Simulation summary

rhodium silicide (RhSi) in Pnma, B diffusing interstitially, in the fastest direction, along [100], under 1 bar each of B2H6 and H2, as if the solution stayed dilute and no compound formed / RPBE + harmonic transition-state theory on rescaled r²SCAN geometries and vibrations (remark: not checked against measurements; beyond the dilute limit, so only a formal value) / log10 permeability in atoms/(m·s) at 800 °C 17.7
Ir in Fm-3m, N diffusing interstitially, under 1 bar of N2, as if the solution stayed dilute and no compound formed / PBEsol + harmonic transition-state theory on rescaled r²SCAN geometries and vibrations (remark: the same calculation in r2SCAN missed its lab check on diffusivities) / log10 permeability in atoms/(m·s) at 100 °C -49.8 / log10 permeability in atoms/(m·s) at 400 °C -19.5 / log10 permeability in atoms/(m·s) at 800 °C -5.4
CuAl2 in I4/mcm, F migration by the interstitial mechanism, in the fastest direction, along [001], under 1 bar of F2, as if the solution stayed dilute and no compound formed / RPBE + harmonic transition-state theory on rescaled r²SCAN geometries and vibrations (remark: not checked against measurements; beyond the dilute limit, so only a formal value) / log10 permeability in atoms/(m·s) at 100 °C 49.7 / log10 permeability in atoms/(m·s) at 400 °C 35.6 / log10 permeability in atoms/(m·s) at 800 °C 29.2
Ru-Al compound RuAl in Pm-3m, F diffusing interstitially, under 1 bar of F2, as if the solution stayed dilute and no compound formed / RPBE + harmonic transition-state theory on rescaled r²SCAN geometries and vibrations (remark: not checked against measurements; rough, as the barrier is comparable to kT) / log10 permeability in atoms/(m·s) at 100 °C -2.1 / log10 permeability in atoms/(m·s) at 400 °C 6.9 / log10 permeability in atoms/(m·s) at 800 °C 11.1
Mo in Im-3m, P diffusing interstitially, under 1 bar each of PH3 and H2, as if the solution stayed dilute and no compound formed / r²SCAN+rVV10 + harmonic transition-state theory on rescaled r²SCAN geometries and vibrations (remark: not checked against measurements; the barrier differs much at the rougher settings that chose the path) / log10 permeability in atoms/(m·s) at 100 °C -33.0 / log10 permeability in atoms/(m·s) at 400 °C -8.4 / log10 permeability in atoms/(m·s) at 800 °C 3.2
W in Im-3m, F diffusing interstitially, under 1 bar each of HF and H2, as if the solution stayed dilute and no compound formed / RPBE + harmonic transition-state theory on rescaled r²SCAN geometries and vibrations (remark: not checked against measurements) / log10 permeability in atoms/(m·s) at 100 °C -67.4 / log10 permeability in atoms/(m·s) at 400 °C -29.6 / log10 permeability in atoms/(m·s) at 800 °C -12.0
Cu in Fm-3m, Cl diffusing interstitially, under 1 bar of Cl2, as if the solution stayed dilute and no compound formed / PBEsol + harmonic transition-state theory on rescaled r²SCAN geometries and vibrations (remark: not checked against measurements; the small cell strains the interstitial, raising its energy; the small cell strains the saddle, raising its energy) / log10 permeability in atoms/(m·s) at 100 °C -41.8 / log10 permeability in atoms/(m·s) at 400 °C -15.3 / log10 permeability in atoms/(m·s) at 800 °C -2.9
Rh in Fm-3m, I migration by the interstitial mechanism, on the way I takes a site of Rh and pushes that atom out, under 1 bar of I2, as if the solution stayed dilute and no compound formed / RPBE + harmonic transition-state theory on rescaled r²SCAN geometries and vibrations (remark: not checked against measurements; the small cell strains the interstitial, raising its energy; the small cell strains the saddle, raising its energy; one saddle of the network is mostly a move of host atoms, with an assumed prefactor; the barrier differs much at the rougher settings that chose the path) / log10 permeability in atoms/(m·s) at 100 °C -100.4 / log10 permeability in atoms/(m·s) at 400 °C -47.6 / log10 permeability in atoms/(m·s) at 800 °C -23.1